MgZr3Rh4 (space group R-3m), (11-20) facet, slab thickness = 4.6 Å; r²SCAN; work function: 3.94 eV
SrMg5In6, slab cut parallel to the (010) plane, t_film ≈ 7 Å, surface ∥ parent {110}_tet, Al replacing the outermost In; HSE06; work function: 3.79 eV
ZrSnS3Se (space group Pmn2_1), two-dimensional crystal, 5L; rVV10 (remark: doubtful); work function: 6.27 eV
YRhBi2 (space group P4/nmm), (100) facet, slab thickness = 4.5 Å; LDA; work function: 4.32 eV
titanium monosilicide (TiSi) (space group Cmmm), (100) facet, slab thickness = 5.4 Å; rVV10; work function: 4.13 eV
Au2Ag3In2 (space group C2/m), (001) facet, slab thickness = 13.1 Å; r²SCAN; work function: 4.23 eV
Ti4AuZnC2 (space group P-6m2), (11-20) facet, slab thickness = 4.5 Å; HISS; work function: 3.47 eV
Pd4AuSn (space group C2/m), (110) facet, slab thickness = 3.6 Å; PBEsol; work function: 4.77 eV